According to detailed balance with unit sticking on r2SCAN+rVV10//rev-vdW-DF2, CH3CH(CH3)NH2 adsorbed on Al/Cu-terminated θ-CuAl2(101) (remark: the same calculation in rev-vdW-DF2 missed its lab check on binding energies) has a log10 of the desorption rate constant in s⁻¹ (200 °C) of 3.3, a log10 of the desorption rate constant in s⁻¹ (300 °C) of 5.7 and a log10 of the desorption rate constant in s⁻¹ (400 °C) of 7.3. At the detailed balance with unit sticking on rev-vdW-DF2 level, adsorbed CH3CHCH2 on Al-terminated Ni2Al3(10-11) (remark: this method missed its lab check on binding energies) shows a log10 of the desorption rate constant in s⁻¹ (200 °C) of 1.1, a log10 of the desorption rate constant in s⁻¹ (300 °C) of 4.0 and a log10 of the desorption rate constant in s⁻¹ (400 °C) of 5.9. At the detailed balance with unit sticking on r2SCAN+rVV10//rev-vdW-DF2 level, Al(C2H5)2Cp adsorbed on Al/Cu-terminated η2-CuAl(001) (axes b < c < a) (remark: the same calculation in rev-vdW-DF2 missed its lab check on binding energies; an adsorbate's ring lies on the surface, and has nearly left its metal) shows a log10 of the desorption rate constant in s⁻¹ (200 °C) of 2.4, a log10 of the desorption rate constant in s⁻¹ (300 °C) of 5.5 and a log10 of the desorption rate constant in s⁻¹ (400 °C) of 7.6. At the detailed balance with unit sticking on RPBE//rev-vdW-DF2 level, Al-terminated D0₂₃-ZrAl3(110) with adsorbed Al(N(CH3)2)F2 (remark: the same calculation in rev-vdW-DF2 missed its lab check on binding energies) shows a log10 of the desorption rate constant in s⁻¹ (200 °C) of 1.2, a log10 of the desorption rate constant in s⁻¹ (300 °C) of 4.1 and a log10 of the desorption rate constant in s⁻¹ (400 °C) of 6.2.